Within r2SCAN+D3(BJ), ZnTiO3 (zinc metatitanate) (No. 2) is found to have a formation energy from the elements of -2.52 eV atom⁻¹. Measurements on ZnTiO3 (R-3) find a formation enthalpy of -309.1 kcal/mol, or -2.681 eV/atom (298 K).

The (010) surface of NbW3Mo8 (Cmmm) (14.1 Å film) was studied in r2SCAN, where its ⟨dNN⟩ equals 2.641 angstrom, its height difference between the highest and lowest nuclei in the film equals 12.54 angstrom and its minimum interatomic distance equals 2.444 angstrom.